Computed values

Boltzmann equation in the hybrid HSE06 run on Sr4PbO5 [I4], temperature: 300 finished: HSE06 mean relative line width of the phonon modes at 300 K from the Peierls-Boltzmann equation = 13.92 %
Boltzmann equation in the hybrid HSE06 run on Ge2VO6 [P42/mnm], temperature: 300 finished: HSE06 mean relative line width of the phonon modes at 300 K from the Peierls-Boltzmann equation = 1.18 %, relative coherence contribution to the lattice thermal conductivity at 300 K (BTE, HSE06) = 3.52 %
Boltzmann equation in the hybrid HSE06 run on Tl2CdSiTe4 [I-42m], temperature: 300 finished: HSE06 mean relative line width of the phonon modes at 300 K from the Peierls-Boltzmann equation = 19.75 %
Boltzmann equation in the hybrid HSE06 run on Cs2CuVTe3S [P-1], temperature: 300 finished: HSE06 mean relative line width of the phonon modes at 300 K from the Peierls-Boltzmann equation = 9.11 %
Boltzmann equation in the hybrid HSE06 run on CsTaF6 [R-3], temperature: 300 (remark: relaxed again to a volume 11% larger than its try's) finished: HSE06 mean relative line width of the phonon modes at 300 K from the Peierls-Boltzmann equation = 69.19 %
Boltzmann equation in the hybrid HSE06 run on CaCo5O10 [C2/c], temperature: 300 finished: HSE06 mean relative line width of the phonon modes at 300 K from the Peierls-Boltzmann equation = 0.55 %
Boltzmann equation in the hybrid HSE06 run on BiMnTiO5 [Pbam], temperature: 300 finished: HSE06 mean relative line width of the phonon modes at 300 K from the Peierls-Boltzmann equation = 4.88 %, relative coherence contribution to the lattice thermal conductivity at 300 K (BTE, HSE06) = 35.01 %
Boltzmann equation in the hybrid HSE06 run on CuPdO2 [I4122], temperature: 300 finished: HSE06 mean relative line width of the phonon modes at 300 K from the Peierls-Boltzmann equation = 0.50 %, relative coherence contribution to the lattice thermal conductivity at 300 K (BTE, HSE06) = 0.28 %
Boltzmann equation in the hybrid HSE06 run on Gd2Ti2O7 pyrochlore, temperature: 300 finished: HSE06 mean relative line width of the phonon modes at 300 K from the Peierls-Boltzmann equation = 26.88 %
Boltzmann equation in the hybrid HSE06 run on Ni5Al6O14 [C2/m], temperature: 300 finished: HSE06 mean relative line width of the phonon modes at 300 K from the Peierls-Boltzmann equation = 1.20 %, relative coherence contribution to the lattice thermal conductivity at 300 K (BTE, HSE06) = 5.00 %
Boltzmann equation in the hybrid HSE06 run on CuZn4O5 [I-4], temperature: 300 finished: HSE06 mean relative line width of the phonon modes at 300 K from the Peierls-Boltzmann equation = 3.40 %, relative coherence contribution to the lattice thermal conductivity at 300 K (BTE, HSE06) = 9.00 %
Boltzmann equation in the hybrid HSE06 run on BaSrGe [Pnma], temperature: 300 finished: HSE06 mean relative line width of the phonon modes at 300 K from the Peierls-Boltzmann equation = 2.60 %, relative coherence contribution to the lattice thermal conductivity at 300 K (BTE, HSE06) = 15.96 %